When PrMn2Ge2 [I4/mmm] is calculated with DFT-r2SCAN, the shear elastic modulus is 56 GPa and the elastic modulus is 137 GPa.

When TiCrAs2 [Pmma] is calculated with DFT-r2SCAN, the shear elastic modulus is 67 GPa and the elastic modulus is 166 GPa.

When FeIrBr6 [C2] is calculated with r²SCAN+U+rVV10, the shear elastic modulus is 12 GPa and the elastic modulus is 31 GPa.

We ran DFT-r2SCAN on TaNiB [Cmcm] and found that its shear elastic modulus is 165 GPa and its elastic modulus is 412 GPa.

When Zn3Mn9O16 [P-4m2] is calculated with r²SCAN+rVV10, the shear elastic modulus is 57 GPa and the elastic modulus is 153 GPa.

When Ti4CrTe2 [I4/mcm] is calculated with DFT-r2SCAN, the shear elastic modulus is 55 GPa and the elastic modulus is 137 GPa.

We ran DFT-r2SCAN on CdInSbTe [R3m] and found that its shear elastic modulus is 18 GPa and its elastic modulus is 48 GPa.

When Zr5Ge2Bi2 [Cmce] is calculated with r²SCAN+rVV10, the shear elastic modulus is 33 GPa and the elastic modulus is 90 GPa.

We ran r²SCAN+rVV10 on Na2Ti6O13 [C2/m] and found that its shear elastic modulus is 42 GPa and its elastic modulus is 114 GPa.

When V8GaC4 [C2/m] is calculated with DFT-r2SCAN, the shear elastic modulus is 88 GPa and the elastic modulus is 233 GPa.

We ran DFT-r2SCAN on Zr2V2C3 [C2/m] and found that its shear elastic modulus is 135 GPa and its elastic modulus is 332 GPa.

We ran r²SCAN+rVV10 on MnInAlS4 [I-4] and found that its shear elastic modulus is 21 GPa and its elastic modulus is 54 GPa.

We ran DFT-PBEsol on Y2ScTe4 [C2/m] and found that its shear elastic modulus is 25 GPa and its elastic modulus is 62 GPa.

When MgZn4Te5 [I-4m2] is calculated with r²SCAN+rVV10, the shear elastic modulus is 22 GPa and the elastic modulus is 56 GPa.

We ran r²SCAN+rVV10 on alpha-PbO2-type SnO2 [Pbcn] and found that its shear elastic modulus is 91.4 GPa and its elastic modulus is 239 GPa. In experiments on SnO2 (P42/mnm), the Young's modulus is 230 GPa (typical, dense ceramic). In experiments on SnO2 (cassiterite (rutile structure), P42/mnm), the shear modulus is 101.8 GPa (298 K, isotropic average).

We ran r²SCAN+rVV10 on Hg4BeSe5 [I-4] and found that its shear elastic modulus is 18 GPa and its elastic modulus is 48 GPa.